{"compound": "Ge2HfZrO6", "space_group": "Pm, monoclinic", "method": "SOGGA11-X", "calculated min. direct gap [eV]": 6.623}
{"compound": "GaTi2N", "space_group": "P6_3/mmc, hexagonal", "system": "under uniaxial strain of +1.5% in the [0001] direction", "method": "DFT-r2SCAN", "length of lattice vector a [Å]": 2.986, "lattice parameter c [Å]": 13.45, "volumetric mass density [g/cc]": 5.739, "average nearest-neighbour interatomic distance [Å]": 2.259, "minimum first-shell distance around N [Å]": 2.081, "maximum first-shell bond length around nitrogen [Å]": 2.081, "experiment": "unstrained GaTi2N (hexagonal, P63/mmc): a = 3.003 Å, density = 5.75 g/cm³ (from lattice parameters)"}
{"compound": "Ni3CuAg6Ru6", "space_group": "Fmm2, orthorhombic", "method": "DFT-PBEsol", "average volume per atom [Å3/atom]": 13.9}
{"compound": "NbTaCa4O9", "space_group": "P3c1, trigonal", "method": "DFT-HSE06", "calculated bandgap [eV]": 5.71}
{"compound": "Ag3NiBa2Si2", "space_group": "P3m1, trigonal", "method": "DFT-PBEsol", "electronic DOS in a window of about ±0.2 eV centered on the Fermi energy [states/eV per atom]": 0.444}
{"compound": "Pb3NiBa", "space_group": "I4mm, tetragonal", "system": "in the unit cell of BaPdPb3", "method": "DFT-HSE06", "electronic DOS in a window of about ±0.2 eV centered on the Fermi energy [states/eV per atom]": 0.343, "shear modulus (VRH average) [GPa]": 19.60, "Young's modulus (Voigt–Reuss–Hill average) [GPa]": 49.72, "elastic stiffness constant C11 [GPa]": 62.92, "elastic stiffness constant C12 [GPa]": 25.74, "elastic stiffness constant C13 [GPa]": 20.83}
{"compound": "Ni3PtCa2P4", "space_group": "P-4m2, tetragonal", "method": "PET-OMat-S (machine-learned potential)", "elastic stiffness constant C44 [GPa]": 62.56, "isotropic Poisson ratio (VRH)": 0.335, "longitudinal acoustic velocity (polycrystalline average) [km s⁻¹]": 5.404, "aggregate shear-wave velocity V_S [km s⁻¹]": 2.691, "θ_D from the mean sound velocity [K]": 363.0}
{"compound": "Cd5SSeTe3", "space_group": "Cm, monoclinic", "method": "BEEF-vdW", "harmonic mean of the directional hole effective masses [mₑ]": 0.434}
{"compound": "Sn2NbS4Se2", "space_group": "P3m1, trigonal", "system": "in the unit cell of NbMo2S4Se2", "method": "r2SCAN+D3(BJ)", "average nearest-neighbour interatomic distance [Å]": 2.518, "average of the 6 shortest interatomic distances from the Sn site [Å]": 2.501}
{"compound": "Mg3Zn2Te5", "space_group": "Cm", "method": "DFT-PBEsol", "volumetric mass density [g/cc]": 4.489, "average nearest-neighbour interatomic distance [Å]": 2.678, "length of lattice vector a [Å]": 14.79, "b [Å]": 4.427, "lattice parameter c [Å]": 10.91, "interaxial angle β in the conventional cell [deg]": 119.4}
{"compound": "Al3AgMg4", "space_group": "P4/mmm, tetragonal", "method": "optB86b-vdW", "average volume per atom [Å3/atom]": 18.9}
{"compound": "Al5NiPtRu3", "space_group": "P4mm, tetragonal", "method": "DFT-PBEsol", "formation energy per atom [eV per atom]": -0.76}